Within hybrid DFT (HSE06), CN$_2$TiV$_2$ in P$\bar{3}$m1 is found to have a formation energy of -1.14 eV/atom.
Cu4ZnSn in F-43m was studied in DFT (PBEsol), where its formation energy equals 0.00 eV/atom.
Within DFT (PBEsol), InLa$_2$O$_6$Sc in R$\bar{3}$ is found to have a formation energy of -3.06 eV/atom.
Ta4Ge3Sn in R3m was studied in hybrid DFT (HSE06), where its formation energy equals 0.21 eV/atom.
Within SCAN, ordered In$_{0.5}$Al$_{1.5}$NAs in P3m1 is found to have a formation energy of -0.50 eV/atom.
Al$_3$AuMg$_2$ in R$\bar{3}$m was studied in DFT (PBEsol), where its formation energy equals -0.20 eV/atom.
Within DFT (r2SCAN), CTa$_2$Zr in Cmmm is found to have a formation energy of -0.51 eV/atom.
Within rVV10, SeTe$_5$Zr$_3$ in R3 is found to have a formation energy of -0.92 eV/atom.
Within MACE-MPA-0+D3(BJ) (machine-learned potential), AgAlSnTe2S2 in C2 is found to have a formation energy of -0.41 eV/atom.
AsBGaSb in Pmm2 was studied in DFT (PBEsol), where its formation energy equals 0.18 eV/atom.
Within hybrid DFT (HSE06), Ca$_3$InO in Pm$\bar{3}$m is found to have a formation energy of -1.44 eV/atom.
Within r²SCAN+D3(BJ)-ATM, GeLaNPd in P4/nmm is found to have a formation energy of -1.06 eV/atom.
Within DFT (PBEsol), O$_2$SeSrZr in P4mm is found to have a formation energy of -2.82 eV/atom.
Y2Pt2In in Immm was studied in DFT (PBEsol), where its formation energy equals -1.03 eV/atom.
Within DFT (PBEsol), AgLiPtSn in F$\bar{4}$3m is found to have a formation energy of -0.44 eV/atom.
Within hybrid DFT (HSE06), F$_6$NaRb$_2$Zn in Fm$\bar{3}$m is found to have a formation energy of -2.39 eV/atom.
ordered In$_{0.25}$Ga$_{0.5}$Al$_{0.25}$As$_{0.25}$Sb$_{0.75}$ in Cm was studied in DFT-LDA, where its formation energy equals -0.19 eV/atom.
AuLaPdZn in R3m was studied in MS1, where its formation energy equals -0.75 eV/atom.
Within hybrid DFT (HSE06), Al$_7$Rh in P4/mmm is found to have a formation energy of -0.31 eV/atom.
CTi$_3$ in R$\bar{3}$c was studied in vdW-DF2, where its formation energy equals -0.43 eV/atom.
ordered Y$_2$Hf$_{0.5}$Zr$_{0.5}$Zn$_3$ in C2/m was studied in r²SCAN+SOC, where its formation energy equals -0.29 eV/atom.
Within DFT (r2SCAN), AlPd$_2$Sn$_3$ in Pn$\bar{3}$m is found to have a formation energy of -0.39 eV/atom.
Within LAK, Ta2GaC in R3m (remark: doubtful: it includes the strain energy of another functional's geometry) is found to have a formation energy of -0.55 eV/atom.
Within DFT (PBEsol), IrPdSi$_2$ in Pmc2$_1$ is found to have a formation energy of -0.71 eV/atom.